* tetragonal Al$_{3}$Ru$_{2}$ [I4/mmm], Al-site Pt (next to 6 Al and 8 Ru), 1 of 15 replaced: DFT-r2SCAN DOS within ~0.4 eV of E$_{F}$ 0.235 states/eV per atom